First-principles data

## gas-phase reaction Si(tBu)Cl3 → SiHCl3 + Me2C=CH2
PBE0-D3(BJ) results
remark: not checked against measurements
reaction enthalpy at 298 K: 136.4 kJ mol⁻¹
entropy change of the reaction at 298 K and 1 bar: 182 J/(mol K)

## ligand redistribution AlF3(g) + SiH2I2(g) → AlF2I(g) + SiH2FI(g)
PW6B95-D3(BJ)//ωB97X-D3(BJ) results
remark: not checked against measurements
enthalpy of reaction at 298 K: -17.1 kJ mol⁻¹

## gas-phase reaction Pt(CH3)3Cp → Pt(CH3)2 + cyclo[CH(CH3)CHCHCHCH]
RPBE//PBE0-D3(BJ) results
remark: not checked against measurements
reaction enthalpy at 298 K: 64.2 kJ mol⁻¹

## the gas-phase reaction Ti(NMe2)4 → TiH(NMe2)3 + MeN=CH2
ωB97M-V//PBE0-D3(BJ) results
remark: not checked against measurements
reaction enthalpy at 298 K: 184.2 kJ mol⁻¹
Gibbs free energy of reaction at 298 K and 1 bar: 135 kJ mol⁻¹
Gibbs free energy of reaction at 500 K and 1 bar: 98 kJ mol⁻¹
Gibbs free energy of reaction at 700 K and 1 bar: 62 kJ mol⁻¹

## gas-phase reaction Mo(PhEt)2 → Mo(cyclo[C(CH2)CHCHCHCHCH])(PhEt) + CH3, PhEt: ethylbenzene
rev-vdW-DF2//PBE0-D3(BJ) results
remark: not checked against measurements
reaction enthalpy at 298 K: 305.6 kJ mol⁻¹

## gas-phase reaction TiBr4 + HF → TiFBr3 + HBr
ωB97M-V//PBE0-D3(BJ) results
remark: not checked against measurements
reaction enthalpy at 298 K: -28.4 kJ mol⁻¹
Gibbs free energy of reaction at 298 K and 1 bar: -34 kJ mol⁻¹
Gibbs free energy of reaction at 500 K and 1 bar: -39 kJ mol⁻¹
Gibbs free energy of reaction at 700 K and 1 bar: -44 kJ mol⁻¹

## the gas-phase ligand exchange Al(CH3CH(CH3)O)(CH3)2 + SiH3N(CH3)2 → Al(CH3CH(CH3)O)(N(CH3)2)(CH3) + SiH3CH3
CCSD(T)//ωB97X-D3(BJ) results
remark: not checked against measurements
enthalpy of reaction at 298 K: -41.0 kJ mol⁻¹

## gas-phase reaction PH2Ph → PH + C6H6
CCSD(T)//PBE0-D3(BJ) results
remark: not checked against measurements; a structure keeps a stray imaginary mode
reaction enthalpy at 298 K: 188.9 kJ mol⁻¹

## the gas-phase reaction TeI2 + NH3 → TeI(NH2) + HI
ωB97M-V//PBE0-D3(BJ) results
remark: not checked against measurements
reaction enthalpy at 298 K: 80.3 kJ mol⁻¹
Gibbs free energy of reaction at 298 K and 1 bar: 80 kJ mol⁻¹
Gibbs free energy of reaction at 500 K and 1 bar: 79 kJ mol⁻¹
Gibbs free energy of reaction at 700 K and 1 bar: 77 kJ mol⁻¹

## ligand redistribution RhCl3(g) + Al(CH3)3(g) → Rh(CH3)Cl2(g) + Al(CH3)2Cl(g)
r2SCAN-D4//ωB97X-D3(BJ) results
remark: not checked against measurements; a ground state's spin is unsure
enthalpy of reaction at 298 K: -172.7 kJ mol⁻¹

## gas-phase reaction Rh(Me-amd)(CO)2 + SiH4 → RhH(Me-amd)(SiH3)(CO)2, Me-amd: N,N'-dimethylacetamidinate
PBE0-D3(BJ)//ωB97X-D3(BJ) results
remark: the same calculation in ωB97M-V missed its lab check on transition metals' reaction enthalpies
enthalpy of reaction at 298 K: -9.8 kJ mol⁻¹

## gas-phase reaction Al(C2H5)2Br → Al(C2H5)Br + C2H5
r2SCAN-D4//PBE0-D3(BJ) results
remark: not checked against measurements
reaction enthalpy at 298 K: 288.0 kJ mol⁻¹

## gas-phase reaction MoCl5 + HOSiH2OSiH2OH → Mo(OSiH2OSiH2OH)Cl4 + HCl, second reactant: a molecular model of a pair of neighbouring silanols; surface modeled: silica
ωB97M-V//ωB97X-D3(BJ) results
remark: not checked against measurements; the new group bends back onto the metal, which a surface may not allow
enthalpy of reaction at 298 K: -74.0 kJ mol⁻¹
Gibbs free energy of reaction at 100 °C and 1 bar: -49.7 kJ mol⁻¹
Gibbs free energy of reaction at 200 °C and 1 bar: -43.8 kJ mol⁻¹
Gibbs free energy of reaction at 300 °C and 1 bar: -38.1 kJ mol⁻¹
Gibbs free energy of reaction at 400 °C and 1 bar: -32.6 kJ mol⁻¹

## gas-phase reaction CH3C(NH)NH2 → CH2C(NH)NH2 + H
ωB97M(2)//PBE0-D3(BJ) results
remark: not checked against measurements
reaction enthalpy at 298 K: 403.4 kJ mol⁻¹

## ligand redistribution MoOCl4(g) + Zn(C2H5)2(g) → MoO(C2H5)Cl3(g) + Zn(C2H5)Cl(g)
CCSD(T)//ωB97X-D3(BJ) results
remark: not checked against measurements
enthalpy of reaction at 298 K: -95.4 kJ mol⁻¹

## gas-phase protolysis Ru(C2H5)Cp(CO)2 + HCl → Ru(C2H5)Cl(CO)2 + CpH
r2SCAN-D4//ωB97X-D3(BJ) results
remark: the same calculation in ωB97M-V missed its lab check on transition metals' reaction enthalpies
enthalpy of reaction at 298 K: 89.2 kJ mol⁻¹

## gas-phase reaction Al(C2H5)2(dmap) → Al(C2H5)2 + dmap, dmap: 1-dimethylamino-2-propoxide
ωB97M-V//PBE0-D3(BJ) results
remark: not checked against measurements
reaction enthalpy at 298 K: 586.3 kJ mol⁻¹

## gas-phase reaction Sn(OtBu)2 → Sn(OH)(OtBu) + Me2C=CH2
ωB97M-V//PBE0-D3(BJ) results
remark: not checked against measurements
reaction enthalpy at 298 K: 57.9 kJ mol⁻¹
Gibbs free energy of reaction at 298 K and 1 bar: 2 kJ mol⁻¹
Gibbs free energy of reaction at 500 K and 1 bar: -38 kJ mol⁻¹
Gibbs free energy of reaction at 700 K and 1 bar: -78 kJ mol⁻¹

## gas-phase reaction HCHO → CO + H2
ωB97M(2)//PBE0-D3(BJ) results
remark: not checked against measurements
reaction enthalpy at 298 K: -2.0 kJ mol⁻¹

## gas-phase reaction Si2H6 + HF → SiH3F + SiH4
ωB97M(2)//PBE0-D3(BJ) results
remark: not checked against measurements
reaction enthalpy at 298 K: -129.0 kJ mol⁻¹

## formation of SiH2ClSiCl3 from SiCl4 and SiH2 via gas-phase insertion
ωB97M-V//ωB97X-D3(BJ) results
enthalpy of reaction at 298 K: -216.0 kJ mol⁻¹
Gibbs free energy of reaction at 100 °C and 1 bar: -165.5 kJ mol⁻¹
Gibbs free energy of reaction at 200 °C and 1 bar: -151.0 kJ mol⁻¹
Gibbs free energy of reaction at 300 °C and 1 bar: -136.5 kJ mol⁻¹
Gibbs free energy of reaction at 400 °C and 1 bar: -122.0 kJ mol⁻¹

## gas-phase reaction AlH(CH3)2 → Al(CH2)(CH3) + H2
PBE0-D3(BJ) results
remark: not checked against measurements
reaction enthalpy at 298 K: 277.2 kJ mol⁻¹
ΔrS(298 K, 1 bar): 118 J/(mol K)

## MoO2Br2 + NH3 → Mo(NH2O)(OH)Br2 (addition, gas phase)
CCSD(T)//ωB97X-D3(BJ) results
remark: not checked against measurements
enthalpy of reaction at 298 K: 220.7 kJ mol⁻¹

## gas-phase reaction Ru(C2H5)Cp(CO) + B(OH)(OSiH3)2 → RuH(OB(OSiH3)2)(C2H5)Cp(CO), second reactant: a molecular model of boron's hydroxyl; surface modeled: silica
PW6B95-D3(BJ)//ωB97X-D3(BJ) results
remark: not checked against measurements; a species has a lower, rearranged form
enthalpy of reaction at 298 K: 38.5 kJ mol⁻¹